amorphous-phase InGaZnO4, O atom (bonded to 1 In and 3 Zn; 3.54 Å from the defect) at an O vacancy (charge +2; the missing O was bonded to 2 Ga and 1 Zn; nearest metals Zn at 1.8 Å, Ga at 2.2 Å, Ga at 2.3 Å, Zn at 2.9 Å and Zn at 3.4 Å) by LAK on r²SCAN geometries (remark: such values missed their lab check; a learned potential made the glass) => ¹⁷O quadrupolar coupling constant C_Q 3.05 MHz